First-principles data

Formula  Symmetry  Case  Method  Remark  Result
Co₄P₄SeS₃  No. 146  +2.4% biaxial strain in the (10-10) plane, other dimensions held  PBEsol  doubtful  static permittivity 28.7
Mn3Sn  Fm-3m  -  HSE06  not the ground state; without LO-TO splitting  top optical phonon 190 cm⁻¹
BeCdSeTe  Pmm2  +1.5% biaxial strain in the (100) plane, other dimensions held  HISS  -  calculated band gap 2.02 eV
NbPd₂Pt  No. 139  -  r2SCAN  -  density 13.49 g/cm³; mean distance to the nearest neighbour 2.751 Å; mean distance from Pd to its 12 nearest neighbours 2.794 Å; mean distance from Pt to its 12 nearest neighbours 2.794 Å
AuInSb₂  No. 25  -  HSE06  doubtful: it relaxed to a cell whose proportions differ from the given one's by over 8%  lowest optical phonon at the zone centre (negative if imaginary) -86.41 cm⁻¹
V₂W₃C₅  No. 38  -  MACE-MPA-0 (machine-learned potential)  -  energy of formation -0.17 eV per atom
HfTiC₂  No. 59  -  AM05  -  density of states within about 0.2 eV of the Fermi level 0.149 states/eV per atom
In₂BiPO₈  No. 71  -  vdW-DF2  -  energy of formation -1.40 eV per atom